crystal, symmetry, theory, titanium 3d density of states at the Fermi energy per eV per titanium atom, iridium 5d density of states at the Fermi energy per eV per iridium atom, gallium 4s density of states at the Fermi energy per eV per gallium atom, gallium 4p density of states at the Fermi energy per eV per gallium atom
GaIr₅Ti₆, "C2/m, #12", r2SCAN, 0.33, 0.10, 0.035, 0.11